Computed values

1. Cu (space group Fm-3m), cleavage through a sheet of interstitial N in the (100) plane, 3.92 N per nm² or 1 per 4 primitive cells of the plane, neutral cell, cut between atomic planes 1.79 Å apart: RPBE on rescaled r2SCAN geometries (remark: not checked against measurements) change in the rigid work of separation per N atom (from the pure crystal's) -1.26 eV, peak traction (in rigid separation, estimated at r2SCAN's peak opening) 14.5 GPa, relative change in the peak traction (from the pure crystal's, estimated at r2SCAN's peak opening) -20.6 %
2. H-covered AlN(0001) surface, reaction AlCH3(g) + H* → AlH(CH3)* (insertion in a surface bond) at a surface Al atom, H on three top atoms in four, 1.00 nm² cell: transition-state theory on ωB97M-V//r2SCAN+rVV10 (remark: not checked against measurements) log10 of the rate constant of crossing the barrier in s⁻¹ (from the adsorbed state, 1100 °C) 7.5, log10 of the rate constant of crossing the barrier in s⁻¹ (from the adsorbed state, 1350 °C) 8.4, log10 of the rate constant of crossing the barrier in s⁻¹ (from the adsorbed state, 1600 °C) 9.0
3. monoclinic Ga$_{2}$O$_{3}$, O$_\text{i}$ defect, net spin 1 μB at charge -1 and 0 μB at charge -2, in a metastable form at charge -2: HSE06 (remark: one charge is never the lowest (negative U); such values missed their lab check) relaxation energy (charge -1, from the geometry of charge -2) 1.92 eV, Huang Rhys factor (charge -1, from the geometry of charge -2) 72, effective phonon energy (charge -1, along the -1/-2 configuration coordinate) 24 meV, relaxation energy (charge -2, from the geometry of charge -1) 2.20 eV, Huang Rhys factor (charge -2, from the geometry of charge -1) 63, effective phonon energy (charge -2, along the -1/-2 configuration coordinate) 32 meV
4. extra W atom in porous OSG (SiCOH) with CH3:Si = 2:3, charge +2, Fermi level at mid-gap, mean over cells' lowest sites: r²SCAN (remark: not checked against measurements; the glass is a bond-switching model) solution energy (against bulk W) 7.63 eV, solution energy (against a free W atom) -0.30 eV
5. alpha-Al$_{2}$O$_{3}$, V$_\text{O}$-N$_\text{O}$ complex, net spin 0 μB at charge +1 and 1 μB at charge 0: DD-r2SCAN (remark: such values missed their lab check) emission width at 0 K (electron capture at charge +1) 0.76 eV, emission width at 0 K (hole capture at charge 0) 0.76 eV
6. the reaction HCHO* → CH2* + O* on Ir(111) precovered with 7.8 CO per nm², 1.03 nm² cell: harmonic transition-state theory on optB88-vdW//rev-vdW-DF2 (remark: the same calculation in rev-vdW-DF2 missed its lab check on clean surfaces' barriers; the layer rearranges into a higher form than its reference, and a lower one may exist) log10 of the forward rate constant in s⁻¹ (200 °C) 1.5, log10 of the forward rate constant in s⁻¹ (300 °C) 3.5, log10 of the forward rate constant in s⁻¹ (400 °C) 4.9, log10 of the backward rate constant in s⁻¹ (300 °C, per site at unit coverages) 4.7, log10 of the reaction probability per collision from the gas (300 °C, if the layer doesn't block it) -8.4
7. 3C-SiC, Pt$_\text{Si}$ defect, in its lowest form at each charge: HSE06 (remark: the spin is unsure; not checked against measurements) change in formation energy at a hydrostatic volume change of -1.5% (charge -1, Fermi level at the valence band top) 163 meV, change in formation energy at a hydrostatic volume change of +1.5% (charge -1, Fermi level at the valence band top) -158 meV, change in formation energy at -2% biaxial strain in the (001) plane in the most favourable orientation (charge -1, Fermi level at the valence band top) 189 meV, change in formation energy at +2% biaxial strain in the (001) plane in the most favourable orientation (charge -1, Fermi level at the valence band top) -440 meV, change in formation energy at -1% strain under uniaxial stress along [110] in the most favourable orientation (charge -1, Fermi level at the valence band top) 3 meV, change in formation energy at +1% strain under uniaxial stress along [110] in the most favourable orientation (charge -1, Fermi level at the valence band top) -117 meV
8. the reaction Al(N(CH3)2)2(EtCp)* → Al(N(CH3)2)(EtCp)* + N(CH3)2* on Al-terminated Ni2Al3(10-11): harmonic transition-state theory on RPBE//rev-vdW-DF2 (remark: an adsorbate's ring lies on the surface, and has nearly left its metal; the barrier may be far too high, as the path may not begin at the reactant's lowest pose) log10 of the forward rate constant in s⁻¹ (200 °C) 5.5, log10 of the forward rate constant in s⁻¹ (300 °C) 7.0, log10 of the forward rate constant in s⁻¹ (400 °C) 8.0